DFT results

m-ZrO<sub>2</sub>, C replacing O (CO), -2 charged defect at the triply coordinated oxygen position by r2SCAN -> distance between C and its nearest O neighbour 2.68 angstrom, C–O stretching force constant for the nearest O atom 4.5 eV/Å², distance between C and its 2nd closest neighboring O atom 2.72 angstrom, k<sub>stretch</sub>(C–O) for the 2nd closest O atom to C 4.3 eV/Å²